First-principles data

formula, space group, case, method, remark, result, experimental value
Na3La3S3Te2Se, Cm, -, SevenNet-0 (machine-learned potential), -, Hill-averaged shear modulus GH 14.47 GPa; polycrystalline Young's modulus (Hill) 37.45 GPa; Poisson's ratio (Hill) 0.294; longitudinal sound velocity vl (polycrystalline) 3.406 km/s; aggregate shear-wave velocity VS 1.839 km/s; Debye temperature derived from elastic moduli 197.5 K, -
Al₅W, P6₃22, -, DFT (LDA), -, DOS near EF (about ±0.4 eV) 0.185 states/eV per atom, -
CaK₂Cl₄, C2/m, (010)-plane biaxial strain: -1%, r2SCAN+D4, -, calculated minimum direct energy gap 5.856 eV, -
Ga₂Ni₃Mn, P-3m1, (0001)-plane biaxial strain: -0.75%, DFT-HSE06, doubtful, average volume per atom 12.3 Å3/atom, -
K2CdSiTe4, I-42m, +1.2% shear strain between [110] and [001], DFT-PBEsol, doubtful, average electronic part of the relative permittivity 7.354; isotropically averaged refractive index n(λ → ∞) 2.712, -
NbN, Cm, on the lattice of WN, DFT-PBEsol, -, electrical resistivity at 300 K 33.5 μΩ cm, unstrained NbN (phase not stated): resistivity = 78 μΩ cm
AuNiMg₂, Fm-3m, -, DFT-r2SCAN, -, elastic stiffness coefficient c44 69.26 GPa; Poisson's ratio (Hill) 0.359, -
BiOsBa₂O₆, R-3, +1.5% axial strain in the [1-100] direction, DFT-PBEsol, not the ground state; without LO-TO splitting, highest optical phonon frequency at Γ 710 1/cm, -